DFT (LDA) gives a neutral S vacancy (next to 3 Ta) in TaWS4 in P-6m2 (24-atom cell) a density of electronic states g(E) within roughly 0.4 eV on either side of the Fermi level of 0.253 states/eV per atom.